Simulation summary

crystal  symmetry  system  experiment  functional  remark  E_f [eV/atom]
InSc4N5  #12  -  -  GGA-PBE  doubtful: it includes the strain energy of another functional's geometry  -1.65
9R-ZnS  -  -  ZnS (zincblende, F-43m): formation enthalpy = -206 kJ/mol (298.15 K)  PET-OMat-S (machine-learned potential)  -  -0.82
In4GaP2As3  Imm2  -  -  GGA-PBEsol  -  -0.22
ZnHg2MgTe4  #82  -  -  LDA  -  -0.37
BN  #187  2D form, 1-layer slab  -  GGA-PBE  doubtful: it includes the strain energy of another functional's geometry  -1.28
SnTiSe4  #12  -  -  PBE+D3(BJ)  -  -0.67
β-NaFeO2-type MgSiN2  -  -  -  LDA  doubtful: it includes the strain energy of another functional's geometry  -1.47
Bi3SbSeS2Te3  #8  -  -  PET-MAD-S 1.6+D3(BJ) (machine-learned potential)  -  -0.31